Compound & Space group & System & Method & Remark & Result \\
\hline
Fe2Te3 & R-3 & - & PBEsol+SOC & doubtful: the average over energy may be far from the value at the Fermi level itself, and can even change the other way & N(E) within ~0.2 eV of EF 0.909 states/eV per atom \\
Ga4AlN2As3 & R3m & 5 GPa & MS-B86bl & - & N(E) within ~0.2 eV of EF 0.061 states/eV per atom \\
FeIr3 & Pm-3m & - & r2SCAN+SOC & - & N(E) within ~0.2 eV of EF 0.880 states/eV per atom; maximum site-projected spin moment 3.224 μ_B; maximum magnitude of the site-projected orbital moment 0.080 μ_B \\
NbRuO4 & Cmmm & - & DFT (PBEsol) & - & N(E) within ~0.2 eV of EF 0.703 states/eV per atom \\
V2WNb2 & R-3m & - & DFT (PBEsol) & - & N(E) within ~0.2 eV of EF 1.241 states/eV per atom; GH 41.47 GPa; modulus of elasticity (Hill average) 116.8 GPa; C11 260.9 GPa; C12 181.5 GPa; C13 189.0 GPa \\
AlTi2C & Cmmm & - & DFT (r2SCAN) & - & N(E) within ~0.2 eV of EF 0.715 states/eV per atom; ⟨vF⟩ 2.836 10⁵ m/s \\
Ba2RhPdSn4 & Amm2 & 1.5 GPa & DFT (PBEsol) & - & N(E) within ~0.2 eV of EF 0.436 states/eV per atom \\
CN & P-6m2 & - & DFT (LDA) & - & N(E) within ~0.2 eV of EF 0.166 states/eV per atom; ⟨vF⟩ 12.37 10⁵ m/s \\
CdMnSi & P4/nmm & lattice parameters set to MgMnSi values & DFT (r2SCAN) & - & N(E) within ~0.2 eV of EF 0.540 states/eV per atom; spin polarisation of the electronic states near the Fermi level -23.19 %; GH 43.04 GPa; modulus of elasticity (Hill average) 105.1 GPa; C11 104.6 GPa; C12 14.62 GPa \\
NiAl3 & Pmmm & (001)-plane biaxial strain: +1.6% & DFT (PBEsol) & - & N(E) within ~0.2 eV of EF 0.408 states/eV per atom; ⟨vF⟩ 7.536 10⁵ m/s; ⟨σ∥⟩ (tension positive) 1.006 GPa \\
HfZrNi2Si4 & P4mm & 2 GPa & DFT (r2SCAN) & - & N(E) within ~0.2 eV of EF 0.569 states/eV per atom \\
Ti2ZrRuN4 & P-6m2 & - & HISS & - & N(E) within ~0.2 eV of EF 0.278 states/eV per atom \\
W & - & -0.75% strain applied along the [111] axis & DFT (PBEsol) & - & N(E) within ~0.2 eV of EF 0.459 states/eV per atom; ⟨vF⟩ 8.104 10⁵ m/s; elastic strain energy 1.449 meV/atom; uniaxial tensile stress (negative in compression) -3.287 GPa \\
MoCuAl2 & P4/mmm & - & rSCAN & - & N(E) within ~0.2 eV of EF 0.648 states/eV per atom; ⟨vF⟩ 3.222 10⁵ m/s \\
V4ZnAlC2 & P-6m2 & under uniaxial strain of +3% in the [1-100] direction, other dimensions fixed & DFT (r2SCAN) & - & N(E) within ~0.2 eV of EF 0.589 states/eV per atom; uniaxial tensile stress (negative in compression) 9.670 GPa \\
Ti5NbC3 & P31m & - & hybrid DFT (HSE06) & - & N(E) within ~0.2 eV of EF 0.527 states/eV per atom \\